{"formula": "zinc-blende GaP", "case": "sulfur at the phosphorus position (S_P), charge +1, atom: P with 4 Ga at 2.34 to 2.38 Å, 3.9 Å from the defect", "xc": "r2SCAN ΔSCF", "remark": "such values missed their lab check, which had only other elements; one k-point can split like atoms by about 0.3 eV", "core-level P 2p binding-energy shift (relative to the perfect crystal) [eV]": 0.34, "initial-state part of the P 2p shift (relative to the perfect crystal) [eV]": 0.34, "final-state (screening) part of the P 2p shift (relative to the perfect crystal) [eV]": 0.00}